Crystal  Symmetry  Theory  Heat of formation [eV per atom]
tetragonal SrLaH₅  P4/mmm  r²SCAN  -0.6